Compound  Symmetry  Method  Result
NbNi9Cu2  P4/mmm  DFT (r2SCAN)  magnetisation 0.29 T; spin polarisation at Fermi level -54 %
monoclinic Al2 Ga1 La8  C2/m  DFT (r2SCAN)  elastic constant (C46) 1.8 GPa